La₄Mg₃ (I4/mmm) / DFT (r2SCAN) / lanthanum 5d density of states at the Fermi energy per eV per lanthanum atom: 1.18 / lanthanum 4f density of states at the Fermi energy per eV per lanthanum atom: 0.12